Task: estimate the r²SCAN result for PbRuO$_{3}$ in #74.
Answer: cell volume per atom 12.4 Å3/atom

Q: What does r²SCAN give for ZnSi$_{2}$P$_{2}$ in #141?
A: The cell volume per atom is 19.2 Å3/atom.

Task: estimate the r²SCAN+rVV10 result for Li10Tl2S7 in P3m1.
Answer: cell volume per atom 18.1 Å3/atom

Task: estimate the GGA-PBE result for OsAl$_{2}$ in #180 (nonmagnetic calculation).
Answer: cell volume per atom 14.1 Å3/atom

Task: estimate the r²SCAN result for Y$_{3}$Mn$_{3}$Ga$_{2}$Si in #189.
Answer: cell volume per atom 20.1 Å3/atom

Task: estimate the r²SCAN+rVV10 result for LiH$_{5}$TeO$_{6}$ in #1.
Answer: cell volume per atom 8.6 Å3/atom

Q: What does r²SCAN give for FeMoI$_{5}$ in #67?
A: The cell volume per atom is 41.6 Å3/atom.

Q: What does r²SCAN+rVV10 give for SrSnI$_{4}$ in #12?
A: The cell volume per atom is 43.0 Å3/atom.

Task: estimate the r²SCAN result for Tl$_{2}$Hf(BO$_{3}$)$_{2}$ in #166.
Answer: cell volume per atom 14.4 Å3/atom

Q: What does r²SCAN give for LuCoAl in #62?
A: The cell volume per atom is 16.6 Å3/atom.

Task: estimate the r²SCAN result for YMnFeSi$_{2}$ in #119.
Answer: cell volume per atom 15.9 Å3/atom

Task: estimate the r²SCAN+rVV10 result for Li$_{2}$HfI$_{6}$ in #148.
Answer: cell volume per atom 33.9 Å3/atom